Within r2SCAN, SnGe2SiO8 (C2/m) is found to have an electron band mass of 0.28 m_0. Within PBEsol, tetragonal TiHfPb2O6 (#99) (remark: doubtful) is found to have an electron band mass of 0.80 m_0. Within PBE, trigonal SrBa2Si6N2O12 (#143) (at 6 gigapascals) is found to have an electron band mass of 0.51 m_0. monoclinic TiZrHf2O8 (#8) (at 4 gigapascals) was studied in r2SCAN, where its electron band mass equals 1.11 m_0. Pb3HfZr2S9 (P3m1) was studied in LDA, where its electron band mass equals 3.86 m_0. monoclinic Sc4Se3Te3 (#5) was studied in PBEsol (remark: doubtful), where its electron band mass equals 1.51 m_0. monoclinic In6P5As (#8) ([001] axis strained uniaxially by +2%) was studied in PBEsol, where its electron band mass equals 0.03 m_0. Within PBE, tetragonal TlCsFBr (#99) is found to have an electron band mass of 0.46 m_0. Within GFN1-xTB (tight binding), orthorhombic Mo3WS8 (#25) ((010) plane strained biaxially by -1%) (remark: doubtful: it relaxed to a cell whose proportions differ from the given one's by over 8%) is found to have an electron band mass of 0.88 m_0. monoclinic W4S7Se (#6) ([010] axis strained uniaxially by -0.5%) was studied in rev-vdW-DF2 (remark: doubtful), where its electron band mass equals 0.59 m_0. Within PBE, Cs2CdPbBr6 (Fm-3m) (-1% biaxial strain in the (001) plane) is found to have an electron band mass of 0.26 m_0. tetragonal Al2SbAs (#115) was studied in PBEsol, where its electron band mass equals 0.12 m_0. Within PBEsol, RbScTi2O6 (I-42m) is found to have an electron band mass of 1.28 m_0. Within PBE, LaYAl2O6 (Imm2) is found to have an electron band mass of 0.84 m_0. Within PBE, anti-Ruddlesden-Popper Ca4P2O ((110) plane strained biaxially by +2.25%) is found to have an electron band mass of 0.29 m_0. Within PBEsol, tetragonal WHfO5 (#107) is found to have an electron band mass of 0.43 m_0. tetragonal Al3As2Sb (#119) was studied in MS2 (remark: doubtful), where its electron band mass equals 0.35 m_0. cubic Al2Si2O7 (#227) (at 6 gigapascals) was studied in PBEsol, where its electron band mass equals 0.37 m_0. Within LDA, a 2D slab of Ge2SeTe (isotropic in-plane strain of +6%) is found to have an electron band mass of 0.35 m_0. Within r2SCAN, a 2D slab of MoCrO6 (isotropic in-plane strain of +0.5%) is found to have an electron band mass of 1.08 m_0. Within SCAN, trigonal Cd3SSeTe (#156) (remark: doubtful: the gap is so narrow that the bands may be inverted) is found to have an electron band mass of 0.08 m_0. Within LDA, HfZrO4 (P-4m2) (-0.8% biaxial strain in the (001) plane) is found to have an electron band mass of 0.85 m_0. Within PBE+U, SrCaHf2O6 (Cmmm) is found to have an electron band mass of 0.53 m_0. monoclinic Al2GaAs3 (#8) (39% unlike-species pairs, Cm ordering) was studied in r2SCAN (remark: doubtful), where its electron band mass equals 0.33 m_0.